Calculated properties

[r²SCAN] CeK₂Te₃O₁₂ (#166): magnetic moment = 0.00 μB per atom